Calculated properties

| formula | system | method | remark | net Ir GPC at 200 °C [atoms/nm²] |
|---|---|---|---|---|
| thermal ALD-Ir on Ir(111) (precursor: Ir(MeCp)(chd), reactant: O3) | doses: 10 Pa for 2 s then 100 Pa for 10 s, with 5 s purges, chd: 1,3-cyclohexadiene | a mean-field microkinetic model on optB88-vdW//rev-vdW-DF2 (worse than guessing on published processes) | this model missed its lab check; the model has no sink for the precursor's carbon, so any that stays limits growth; saturation is unsure, as dense layers rebuild the surface; no growth of Ir, with solid IrO2 favoured; that may be false, as this functional puts deposition too far uphill; not yet steady | -0.021 |